Computed values

MoTaN2 (P-6m2, No. 187) by PBE → density of states within about 0.4 eV of the Fermi level 0.428 states/eV per atom
NbTa5N6 (Cm, No. 8), point defect Zr_Ta (site 4 of 4), site fraction 1/10 by PBEsol → density of states within about 0.4 eV of the Fermi level 0.096 states/eV per atom
PdSi (palladium monosilicide) (P2_13, No. 198) by PW91 (remark: doubtful: the average over energy may be far from the value at the Fermi level itself, and can even change the other way) → density of states within about 0.4 eV of the Fermi level 0.372 states/eV per atom
GeSc2Se2Te2 (R3m), neutral Se-on-Ge antisite, 28-atom cell by LDA → density of states within about 0.4 eV of the Fermi level 0.250 states/eV per atom